We ran CCSD(T)//ωB97X-D3(BJ) on gaseous AsI2 (name: arsenic diiodide) (remark: not checked against measurements; probably a little low, as the bonds to iodine come out too short) and found that its EA (vertical) is 1.92 eV. We ran RPBE//rev-vdW-DF2 on the reaction SiHN(C(CH3)(NCH3))(CH3)* → Me-amd* + SiH* on Ni/Si-terminated NiSi(111) (Me-amd: N,N'-dimethylacetamidinate) (remark: the surface itself rearranges; the saddle has no imaginary mode on a rigid slab; the top lies below the separated reactants or products) and found that its activation energy from the adsorbed reactant is -0.04 eV. When the reaction of adsorbed Al(N(CH3)2) with adsorbed H to form adsorbed Al and adsorbed HN(CH3)2 on the Al/Ir-terminated IrAl(110) surface is calculated with harmonic transition-state theory on optB88-vdW//rev-vdW-DF2 (remark: the same calculation in rev-vdW-DF2 missed its lab check on barriers; the saddle has no imaginary mode on a rigid slab; the saddle is only one stage's, and another may be higher; DFT didn't follow the whole path), the log10(kf/s⁻¹) at 200 °C, per site at unit coverages is -3.1, the log10(kf/s⁻¹) at 300 °C, per site at unit coverages is -0.5, the log10(kf/s⁻¹) at 400 °C, per site at unit coverages is 1.2 and the log10(k_rev/s⁻¹) at 300 °C, per site at unit coverages is 8.9. We ran LC-ωPBE-D3(BJ)/SMD//B3LYP-D4 with no outer waters on the aqueous conversion of [Zn(C6H4N3)(H2O)5]⁺ (octahedral, singlet, ligand bound by 1 ring N) to [Zn(C6H5N3)(OH)(H2O)3]⁺ (trigonal bipyramidal, singlet, ligand bound by 1 ring N, protonated at ring N) (balanced by liquid water; ligand, in any protonation state: benzotriazole) (remark: not checked against measurements) and found that its standard Gibbs energy difference (products − reactants) at 25 °C is 2.6 kJ/mol. We ran rev-vdW-DF2 on tricobalt carbide (Pnma, orthorhombic) and found that its shortest Co-Co interatomic distance is 2.405 Å, its shortest C-C interatomic distance is 3.000 Å and its d_min(C-Co) is 1.915 Å. We ran PBEsol ΔSCF on r²SCAN+rVV10 geometries on a Si atom (in a molecule with no bond to the surface; bonded to N and 3 C; one of 2 alike) of intact adsorbed SiMe3(NHSiMe3) on hydroxylated α-cristobalite SiO2(101) (single silanols, 4.9 OH/nm²) (surface concentration Γ = 0.61 nm⁻²) (remark: its lab check passed, but had no case like this) and found that its silicon 2p3/2 ionisation energy referred to the adsorbate-free surface's vacuum level after calibration against a single measured line is 105.94 eV and its Si 2p3/2 BE shift from the substrate signal is -2.47 eV. When the V_O+H complex in a-SnZnO with Sn:Zn = 1:2 (0 charge state, H coordinated by three Zn (1.65, 1.72, 2.21 Å) and 2.48 Å from the closest O) is calculated with r²SCAN (remark: a learned potential made the glass), the H Bader charge is -0.40 e. We ran RPBE-D3//r²SCAN+rVV10 on CO* on rutile SnO2(110) fluorinated with 4.7 on-top and 4.7 bridging F per nm² (0.78 intact molecules per nm²) (remark: not checked against measurements; depends on the slab's thickness) and found that its Ead (negative values indicate attraction to the surface) is -0.16 eV.